Calculated properties

Q: What does DFT-PBEsol give for Ag₂KRbTe₄Zr in P2, #3?
A: The formation energy is -0.73 eV/atom.

Q: What does rMS-RPBEl give for AlAuO₈Se₂ in C2/m, #12?
A: The formation energy is -0.81 eV/atom.

Q: What does DFT-r2SCAN give for KNa2CuO2 in I4/mmm?
A: The formation energy is -1.23 eV/atom.

Q: What does DFT-PBEsol give for Ge₂SSeTe₂ in Imm2, #44?
A: The formation energy is 0.03 eV/atom.

Q: What does DFT-HSE06 give for NbSe₂Te₂W in P3m1, #156 (remark: doubtful: it includes the strain energy of another functional's geometry)?
A: The formation energy is -0.53 eV/atom.

Q: What does r²SCAN+SOC give for HfZr3Pd8 in Immm?
A: The formation energy is -0.80 eV/atom.

Q: What does r²SCAN+D3(BJ) give for Ba₂BiLuO₆ in Fm-3m, #225?
A: The formation energy is -2.73 eV/atom.

Q: What does r²SCAN+SOC give for BiLaRb₂Te₄ in P2/m, #10?
A: The formation energy is -1.20 eV/atom.

Q: What does r²SCAN+D3(BJ) give for post-perovskite GeMgO₃ in Cmcm, #63?
A: The formation energy is -2.27 eV/atom.
As measured, GeMgO3 (phase not stated) has a formation enthalpy of -1208.3 kJ/mol, or -2.5046 eV/atom (298 K).

Task: estimate the DFT-PBEsol result for Al₂Mg₂O₅ in Ima2, #46.
Answer: formation energy -2.85 eV/atom

Q: What does MS1 give for Zr3C in Immm?
A: The formation energy is -0.44 eV/atom.

Q: What does SevenNet-0+D3(BJ) (machine-learned potential) give for MgZn3Si2O8 in Cm?
A: The formation energy is -2.13 eV/atom.

Task: estimate the DFT-r2SCAN result for Mg2Hg5Se2Te5 in R3m.
Answer: formation energy -0.49 eV/atom

Task: estimate the DFT (LDA) result for SbN2SeS in C2/m.
Answer: formation energy -0.10 eV/atom

Task: estimate the DFT-HSE06 result for LiTi₃ in P4/mmm, #123.
Answer: formation energy 0.18 eV/atom

Q: What does DFT-r2SCAN give for Cu₃NbSe₂Te₂ in Cmm2, #35?
A: The formation energy is -0.49 eV/atom.

Q: What does PBEsol+D3(BJ) give for Ga₃Si₂Sr₃Zn in P-62m, #189?
A: The formation energy is -0.41 eV/atom.

Task: estimate the DFT-r2SCAN result for AlAs₃GaIn in P6₃mc, #186.
Answer: formation energy -0.46 eV/atom

Task: estimate the DFT-r2SCAN result for In4Al2PAs5 in P3m1.
Answer: formation energy -0.44 eV/atom

Task: estimate the DFT-HSE06 result for In₃Sb₂ in P-3m1, #164.
Answer: formation energy -0.03 eV/atom

Task: estimate the DFT (LDA) result for PtSe₄Te in C2/m, #12 (remark: doubtful: it includes the strain energy of another functional's geometry).
Answer: formation energy -0.11 eV/atom

Q: What does optPBE-vdW give for Cd₂Hg₃Te₈Zn₃ in P3m1, #156?
A: The formation energy is -0.28 eV/atom.

Task: estimate the WC result for Fe₃V in Pm-3m, #221 (remark: doubtful).
Answer: formation energy -0.07 eV/atom

Task: estimate the r²SCAN+SOC result for HgGa2PbBr4 in C2/m.
Answer: formation energy -0.69 eV/atom